Calculated properties

## zinc-blende AlP [F-43m]
GW (G0W0 from LDA) results
computed E_gap: 2.40 eV
expt.: band gap = 2.5 eV (0 K)

## tungsten disulphide, freestanding sheet, two monolayers stacked with a 180° twist, sulfur above tungsten
PBE+D3(BJ) results
lattice parameter a: 3.155 Å
average nearest-neighbor distance ⟨dNN⟩: 2.409 Å
vertical distance between the top and bottom atoms: 9.242 Å
centre-to-centre interlayer spacing: 6.088 Å